At the r2SCAN+rVV10 level, Y<sub>6</sub>TiBi<sub>2</sub> (P-62m) shows a Bi quadrupolar coupling constant C<sub>Q</sub> (absolute value) of 17.6 MHz and a highest-frequency Bi NQR line of 2.93 MHz.
According to r²SCAN, SrPdIn (C2/m) has a Pd quadrupolar coupling constant C<sub>Q</sub> (absolute value) of 184 MHz, a highest-frequency Pd NQR line of 55.0 MHz, a V<sub>zz</sub>(In) of 9.13 ×10²¹ V/m², an EFG asymmetry parameter η at the In site of 0.48, an In quadrupolar coupling constant C<sub>Q</sub> (absolute value) of 170 MHz and a highest-frequency In NQR line of 27.9 MHz.
At the r²SCAN level, Ta<sub>2</sub>NbC<sub>3</sub> (Immm) shows a Nb quadrupolar coupling constant C<sub>Q</sub> (absolute value) of 11.5 MHz and a highest-frequency Nb NQR line of 1.91 MHz.
At the r²SCAN level, Mn<sub>4</sub>Cu<sub>2</sub>Ga<sub>2</sub>N (P4/mmm) shows a Ga quadrupolar coupling constant C<sub>Q</sub> (absolute value) of 12.5 MHz, a highest-frequency Ga NQR line of 6.56 MHz, a V<sub>zz</sub>(N) of -0.64 ×10²¹ V/m², an EFG asymmetry parameter η at the N site of 0.17, a N quadrupolar coupling constant C<sub>Q</sub> (absolute value) of 0.317 MHz and a highest-frequency N NQR line of 0.251 MHz.
At the r²SCAN level, KIrV<sub>2</sub>O<sub>8</sub> (C2/m) shows a V quadrupolar coupling constant C<sub>Q</sub> (absolute value) of 2.48 MHz and a highest-frequency V NQR line of 0.502 MHz.
According to r²SCAN, SrPt<sub>3</sub>Zn<sub>2</sub> (P6/mmm) has a Zn quadrupolar coupling constant C<sub>Q</sub> (absolute value) of 23.0 MHz and a highest-frequency Zn NQR line of 6.89 MHz.
According to r²SCAN, V<sub>4</sub>CrAl (P2/m) has an Al quadrupolar coupling constant C<sub>Q</sub> (absolute value) of 3.79 MHz and a highest-frequency Al NQR line of 1.14 MHz.
According to r²SCAN, SrCaO2 (P4/mmm) has a Ca quadrupolar coupling constant C<sub>Q</sub> (absolute value) of 0.078 MHz and a highest-frequency Ca NQR line of 0.017 MHz.
According to r²SCAN, Sc<sub>3</sub>Cu<sub>4</sub>Ge<sub>2</sub>Si<sub>2</sub> (Immm) has a Ge quadrupolar coupling constant C<sub>Q</sub> (absolute value) of 35.9 MHz, a highest-frequency Ge NQR line of 5.91 MHz, a V<sub>zz</sub>(Si) of 2.48 ×10²¹ V/m² and an EFG asymmetry parameter η at the Si site of 0.37.
According to r²SCAN, Fe<sub>3</sub>Sn<sub>2</sub>Ge (P6/mmm) has a Ge quadrupolar coupling constant C<sub>Q</sub> (absolute value) of 118 MHz and a highest-frequency Ge NQR line of 19.7 MHz.
At the r²SCAN level, NaUO<sub>2</sub>(AsO<sub>4</sub>) (P-1) shows an As quadrupolar coupling constant C<sub>Q</sub> (absolute value) of 17.0 MHz and a highest-frequency As NQR line of 9.52 MHz.
At the r²SCAN level, Zr<sub>2</sub>N<sub>2</sub>Se (P-3m1) shows a N quadrupolar coupling constant C<sub>Q</sub> (absolute value) of 0.387 MHz, a highest-frequency N NQR line of 0.290 MHz, a V<sub>zz</sub>(Se) of 8.46 ×10²¹ V/m² and an EFG asymmetry parameter η at the Se site of 0.00.
At the r²SCAN level, CaZrTeO<sub>6</sub> (P-31c) shows an O quadrupolar coupling constant C<sub>Q</sub> (absolute value) of 6.17 MHz and a highest-frequency O NQR line of 1.83 MHz.
At the r²SCAN level, SrCuZn<sub>2</sub>Ga (Imm2) shows a Cu quadrupolar coupling constant C<sub>Q</sub> (absolute value) of 8.30 MHz, a highest-frequency Cu NQR line of 4.15 MHz, a V<sub>zz</sub>(Ga) of 2.91 ×10²¹ V/m², an EFG asymmetry parameter η at the Ga site of 0.93, a Ga quadrupolar coupling constant C<sub>Q</sub> (absolute value) of 12.0 MHz and a highest-frequency Ga NQR line of 6.82 MHz.
At the r²SCAN level, La<sub>2</sub>Ga<sub>6</sub>Sn (P-3m1) shows a Ga quadrupolar coupling constant C<sub>Q</sub> (absolute value) of 21.4 MHz, a highest-frequency Ga NQR line of 11.5 MHz, a V<sub>zz</sub>(Sn) of -0.73 ×10²¹ V/m² and an EFG asymmetry parameter η at the Sn site of 0.00.
At the r2SCAN+rVV10 level, La<sub>2</sub>SbN (P4/nmm) shows a N quadrupolar coupling constant C<sub>Q</sub> (absolute value) of 0.653 MHz and a highest-frequency N NQR line of 0.490 MHz.
According to r2SCAN+rVV10, C<sub>14</sub>H<sub>14</sub>N<sub>8</sub>NiO<sub>2</sub> (P2<sub>1</sub>/c) has an O quadrupolar coupling constant C<sub>Q</sub> (absolute value) of 11.4 MHz and a highest-frequency O NQR line of 3.35 MHz.
According to r²SCAN, Ta<sub>2</sub>Pd<sub>8</sub>Al (Immm) has an Al quadrupolar coupling constant C<sub>Q</sub> (absolute value) of 6.31 MHz and a highest-frequency Al NQR line of 1.70 MHz.
According to r2SCAN+rVV10, NaBaH (P4/nmm) has a Ba quadrupolar coupling constant C<sub>Q</sub> (absolute value) of 6.81 MHz, a highest-frequency Ba NQR line of 3.40 MHz, a V<sub>zz</sub>(H) of -0.04 ×10²¹ V/m², an EFG asymmetry parameter η at the H site of 0.00, a H quadrupolar coupling constant C<sub>Q</sub> (absolute value) of 0.0029 MHz and a highest-frequency H NQR line of 0.0022 MHz.
According to r2SCAN+rVV10, Rb<sub>3</sub>ICl<sub>2</sub> (P-3m1) has a Cl quadrupolar coupling constant C<sub>Q</sub> (absolute value) of 1.09 MHz and a highest-frequency Cl NQR line of 0.544 MHz.
At the r2SCAN+rVV10 level, RbSbCl<sub>6</sub> (C2/c) shows a Sb quadrupolar coupling constant C<sub>Q</sub> (absolute value) of 17.0 MHz and a highest-frequency Sb NQR line of 4.70 MHz.
At the r²SCAN level, ScPdIn (P-62m) shows an In quadrupolar coupling constant C<sub>Q</sub> (absolute value) of 164 MHz and a highest-frequency In NQR line of 26.4 MHz.
At the r²SCAN level, Ca<sub>3</sub>In<sub>2</sub>Si<sub>3</sub>O<sub>12</sub> garnet shows an In quadrupolar coupling constant C<sub>Q</sub> (absolute value) of 79.9 MHz, a highest-frequency In NQR line of 13.3 MHz, a V<sub>zz</sub>(Si) of -1.76 ×10²¹ V/m², an EFG asymmetry parameter η at the Si site of 0.00, a V<sub>zz</sub>(O) of 6.87 ×10²¹ V/m² and an EFG asymmetry parameter η at the O site of 0.53.
At the r2SCAN+rVV10 level, CsRbGeI<sub>4</sub> (I4mm) shows a Rb quadrupolar coupling constant C<sub>Q</sub> (absolute value) of 3.40 MHz, a highest-frequency Rb NQR line of 1.70 MHz, a V<sub>zz</sub>(Ge) of 1.41 ×10²¹ V/m², an EFG asymmetry parameter η at the Ge site of 0.00, a Ge quadrupolar coupling constant C<sub>Q</sub> (absolute value) of 6.69 MHz and a highest-frequency Ge NQR line of 1.12 MHz.